| compound | system | theory | remark | result |
|---|---|---|---|---|
| excess fluorine atom in a-Ti42Si8N50 | in one cell, at the highest saddle of the easiest endless path, with nearby atoms Si 1.71, Ti 2.23, Ti 2.40, Ti 2.42 Å away, without zero-point energy | r²SCAN | not checked against measurements; for H in metallic glasses such barriers are mostly above the measured ones; a learned potential made the glass | activation energy Qp for permeation from gaseous F2 on a per-atom basis -2.15 eV |
| an extra C atom in amorphous Ru50Ta50 | in one cell, at the highest saddle of the easiest endless path, with nearby atoms Ru 2.01, Ta 2.09, Ta 2.10, Ta 2.12, Ru 2.31 Å away, without zero-point energy | RPBE on rescaled r²SCAN geometries | not checked against measurements; for H in metallic glasses such barriers are mostly above the measured ones; a learned potential made the glass | activation energy of permeation (per atom, from diamond) 0.95 eV; diffusion activation energy ED 1.88 eV |
| excess oxygen atom in a-Ru72B28 | in one cell, at the highest saddle of the easiest endless path, with nearby atoms B 1.41, Ru 2.00, Ru 2.13, Ru 2.33, Ru 2.45 Å away, without zero-point energy | RPBE on rescaled r²SCAN geometries | not checked against measurements; for H in metallic glasses such barriers are mostly above the measured ones; a learned potential made the glass | energy barrier to permeation per permeating atom measured from gas-phase O2 (S = 1) 1.36 eV; diffusion activation energy ED 1.49 eV |
| excess oxygen atom in a-Ta36Si14N50 | in one cell, at the highest saddle of the easiest endless path, with nearby atoms Si 1.80, Si 1.86, Ta 2.11, Ta 2.17 Å away, without zero-point energy | PBEsol on rescaled r²SCAN geometries | not checked against measurements; for H in metallic glasses such barriers are mostly above the measured ones; a learned potential made the glass | energy barrier to permeation per permeating atom measured from gas-phase O2 (S = 1) -1.65 eV; diffusion activation energy ED 2.81 eV |
| an extra H atom in amorphous W2N | in one cell, at the highest saddle of the easiest endless path, with nearby atoms W 1.88, W 1.91, W 2.01, W 2.36 Å away, without zero-point energy | r²SCAN | not checked against measurements; for H in metallic glasses such barriers are mostly above the measured ones; a learned potential made the glass | activation energy Qp for permeation from gaseous H2 on a per-atom basis 0.63 eV |
| excess hydrogen atom in a-Ni50Zr50 | mean across simulation boxes, uncorrected for zero-point motion | r²SCAN | this method missed its lab check on diffusion barriers; for H in metallic glasses such barriers are mostly above the measured ones; a learned potential made the glass | activation energy Qp for permeation from gaseous H2 on a per-atom basis -0.17 eV |
| an extra O atom in amorphous Ta50N32O18 | in one cell, at the highest saddle of the easiest endless path, with nearby atoms Ta 1.93, Ta 1.97, Ta 2.30, Ta 2.41 Å away, without zero-point energy | r²SCAN | not checked against measurements; the chain of hops may not join up in DFT; exchange with the host's own atoms wasn't searched, and may be easier; for H in metallic glasses such barriers are mostly above the measured ones; a learned potential made the glass | energy barrier to permeation per permeating atom measured from gas-phase O2 (S = 1) -2.66 eV; diffusion activation energy ED 1.78 eV |
| an extra O atom in amorphous W2C | in one cell, at the highest saddle of the easiest endless path, with nearby atoms W 1.95, W 1.99, W 2.07, W 2.38, W 2.47 Å away, without zero-point energy | r²SCAN | not checked against measurements; for H in metallic glasses such barriers are mostly above the measured ones; a learned potential made the glass | energy barrier to permeation per permeating atom measured from gas-phase O2 (S = 1) 0.26 eV; diffusion activation energy ED 2.27 eV |
| excess oxygen atom in a-Ru70Ta30 | in one cell, at the highest saddle of the easiest endless path, with nearby atoms Ta 2.00, Ru 2.03, Ru 2.07, Ta 2.55 Å away, without zero-point energy | RPBE on rescaled r²SCAN geometries | not checked against measurements; for H in metallic glasses such barriers are mostly above the measured ones; a learned potential made the glass | energy barrier to permeation per permeating atom measured from gas-phase O2 (S = 1) -0.49 eV; diffusion activation energy ED 1.82 eV |
| excess oxygen atom in a-Ta2N | one structural model, bottleneck (highest saddle) of the easiest percolating pathway, distances to Ta: 1.92, 1.97, 2.03 Å, zero-point energy neglected | PBEsol on rescaled r²SCAN geometries | not checked against measurements; for H in metallic glasses such barriers are mostly above the measured ones; a learned potential made the glass | energy barrier to permeation per permeating atom measured from gas-phase O2 (S = 1) -1.83 eV |
| excess hydrogen atom in a-TaN | in one cell, at the highest saddle of the easiest endless path, with nearby atoms N 1.31, Ta 1.90, Ta 2.38 Å away, without zero-point energy | r²SCAN | not checked against measurements; for H in metallic glasses such barriers are mostly above the measured ones; a learned potential made the glass | activation energy Qp for permeation from gaseous H2 on a per-atom basis 1.27 eV; diffusion activation energy ED 1.83 eV |
| excess fluorine atom in a-Ta2N | in one cell, at the highest saddle of the easiest endless path, with nearby atoms Ta 2.08, Ta 2.10, Ta 2.12, N 2.38, Ta 2.54 Å away, without zero-point energy | PBEsol on rescaled r²SCAN geometries | not checked against measurements; for H in metallic glasses such barriers are mostly above the measured ones; a learned potential made the glass | activation energy Qp for permeation from gaseous F2 on a per-atom basis -0.68 eV |